Calculated properties

| Crystal | Space group | Case | Method | Volume [A^3/atom] |
|---|---|---|---|---|
| Rh1 Sc2 V3 | R-3m, no. 166 | - | r2SCAN+D3(BJ)-ATM | 16.2 |
| Al1 Ni1 Ta1 W1 | F-43m, no. 216 | - | r2SCAN+rVV10 | 14.8 |
| Cu2HgGeS2Te2 | C2 | - | GGA-PBEsol | 23.4 |
| C4H7BrINTe2 | Cc, no. 9 | - | r²SCAN | 16.7 |
| Ba3 In2 O5 Se1 | P4/mmm, no. 123 | - | LDA | 18.2 |
| Cd5 Hg2 Te7 | R3m, no. 160 | - | Stillinger-Weber (force field) | 33.9 |
| KSrGeO3F | P-6m2 | - | SevenNet-0 (machine-learned potential) | 20.0 |
| Nb1 Ni1 Si3 | Cmmm, no. 65 | +1.6% strain applied along the [001] axis | SevenNet-l3i5 (machine-learned potential) | 14.3 |